First-principles data

Within phonons alone in PBEsol, at 300 K, cubic C₄HfTa₃ [No. 221] is found to have a 300 K mean free path of conduction electrons of 5.9 nm.
orthorhombic Ge₂Pd [No. 58] was studied in phonons alone in r2SCAN, at 300 K, where its 300 K mean free path of conduction electrons equals 7.5 nm and its phonon contribution to the electrical resistivity at 300 K equals 19.64 uOhm cm.
Within phonons alone in r2SCAN, at 300 K, orthorhombic PTiV [No. 62] is found to have a 300 K mean free path of conduction electrons of 7.1 nm and a phonon contribution to the electrical resistivity at 300 K of 34.00 uOhm cm.
Within phonons alone in r2SCAN, at 300 K, hexagonal CaCu₃Zn₂ [No. 191] is found to have a 300 K mean free path of conduction electrons of 14.4 nm and a phonon contribution to the electrical resistivity at 300 K at the r2SCAN level, with any spin-orbit coupling (SOC) correction included of 7.09 uOhm cm.